Calculated properties

With HSE06-D3(BJ)//r2SCAN+rVV10, we obtain for the reaction Al-N-H* + BCl3 → Al-N-BCl2* + HCl (next cycle's ligand exchange; following N-H* + AlMe3 → N-AlMe2* + CH4 and then N-AlMe2* + NH3 → N-AlMe(NH2)* + CH4 and then N-AlMe(NH2)* + NH3 → N-Al(NH2)2* + CH4; the grafted Al is bonded to one N and two NH2 of the surface) on β-Si3N4(0001) with 6.0 NH2 and 6.0 NH per nm² (1.50 nm² cell) a vacuum-referenced LUMO level of the slab after the step and desorption of any gaseous product of -1.38 eV. With HSE06-D3(BJ)//r2SCAN+rVV10, we obtain for the etch step (*Ge)2(*SiH)Ge• + NF3(g) → (*Ge)2(*SiH)GeF + NF2(g) (the dangling bond taking F from NF3) on hydrogen-passivated Si₀.₅Ge₀.₅(100)-2×1 surface with a single H bonded to every dimer atom (1.22 nm² cell) (remark: its k-points omit Γ, so the gap may be too wide; one random arrangement of the alloy) a vacuum-referenced energy of the slab's lowest unoccupied state after reaction and desorption of any volatile product of -3.55 eV.